First-principles data

r²SCAN predicts that AgSbS2 (C2/c) has a m_e* of 0.36 m_e.
r²SCAN predicts that orthorhombic RhErO₃ (Pnma) has a volume of 11.1 Å³ per atom.